First-principles data

[WC] tetragonal AgAl3Co2 (space group P4/mmm, No. 123): electronic density of states near the Fermi level (within about 0.2 eV) = 0.530 states/eV per atom
[PBEsol] rhombohedral ordered Cd0.8Hg0.2Se0.2Te0.8 (space group R3m, No. 160): atomic volume = 33.0 A^3/atom
[optPBE-vdW] CsBeCl3 (space group C2/m): formation enthalpy = -1.97 eV per atom
[LDA] HfWCu4 (space group F-43m): magnetic moment = 0.00 μB/atom
[PBEsol] monoclinic Al4O7Sr (space group C2/c, No. 15), (001) biaxial strain, ε = -1%: strain-induced change in total energy = 1.659 meV atom⁻¹, average in-plane stress (σxx + σyy)/2 (tensile > 0) = -2.059 GPa
[HSE06] trigonal CSc6Sn2 (space group P-3m1, No. 164): theoretical band gap = 0.00 eV
[OFR2] tetragonal GaNScY2 (space group P4/mmm, No. 123): theoretical band gap = 0.00 eV
[HSE06+D3(BJ)] triclinic FPS3Se2 (space group P1, No. 1): formation enthalpy = -0.42 eV per atom
[PBEsol] tetragonal AuInSn2 (space group P4/mmm, No. 123): bulk resistivity × MFP, basal plane = 8.663 10⁻¹⁶ Ω m², ρ0λ along c = 8.730 10⁻¹⁶ Ω m², isotropic Poisson ratio (VRH) = 0.449, longitudinal wave velocity of the polycrystalline aggregate = 2.834 km s⁻¹, vt (polycrystal) = 0.861 km s⁻¹, Debye temperature ΘD from the average sound velocity = 102.3 K
[r2SCAN] orthorhombic CSiTi2 (space group Pmc21, No. 26): electronic density of states near the Fermi level (within about 0.2 eV) = 0.229 states/eV per atom
[r2SCAN] trigonal AsIn4N3 (space group P3m1, No. 156), [0001] axis strained by -3.6%, remaining dimensions unchanged: average nearest-neighbour interatomic distance = 2.195 Å
[PBEsol+U] monoclinic MnO6Ta2 (space group C2/m, No. 12), fixed MnV2O6 cell: theoretical band gap = 1.99 eV
[HSE06] orthorhombic H2HfSe (space group Pmn21, No. 31): theoretical band gap = 0.64 eV
[r2SCAN] In3ScAl2Sb6 (space group Pmm2): average electron effective mass = 0.38 m_e
[PET-OMat-S (machine-learned potential)] orthorhombic Hg2Mg5S6Se (space group Imm2, No. 44): atomic volume = 24.7 A^3/atom
[r2SCAN] rhombohedral ordered Sn0.25Ge0.75 (space group R3m, No. 160), (0001) in-plane biaxial strain of +1%, no out-of-plane cell relaxation: electronic density of states near the Fermi level (within about 0.2 eV) = 0.045 states/eV per atom, strain-induced change in total energy = 2.372 meV atom⁻¹, average in-plane stress (σxx + σyy)/2 (tensile > 0) = 1.441 GPa
[PET-MAD-S 1.6 (machine-learned potential)] tetragonal AlBCu2Se4 (space group I-4, No. 82), uniaxial strain ∥ [001]: -1.5% (remark: without LO-TO splitting): maximum zone-center phonon frequency (no LO-TO splitting) = 528 cm-1
[BEEF-vdW] rhombohedral AuNiO2 (space group R-3m, No. 166): formation enthalpy = -0.58 eV per atom
[r2SCAN] Sr2PdAuN (space group P4/mmm) (remark: doubtful): direction-averaged ωp = 1.593 eV, unscreened plasma frequency along c = 2.094 eV, ρ0λ along c = 38.42 10⁻¹⁶ Ω m²
[PBEsol] B1 BeO: formation enthalpy = -2.40 eV per atom; vs observed: BeO (hexagonal, P63mc): formation enthalpy = -610.9 kJ/mol (293 K)
[GW (G₀W₀@r²SCAN)] orthorhombic ordered NaIn0.5Ga0.5H2 (space group Amm2, No. 38): theoretical band gap = 2.02 eV
[PBEsol] W3Mo3Al2C4 (space group P-3m1): bulk modulus B = 243 GPa
[r2SCAN] RhCu2 (space group Immm): λ = 0.273, electron mean free path λ (300 K) = 9.476 nm
[MACE-MPA-0 (machine-learned potential)] rock-salt GeTe: highest zone-center phonon frequency of the computed cell = 86.77 cm-1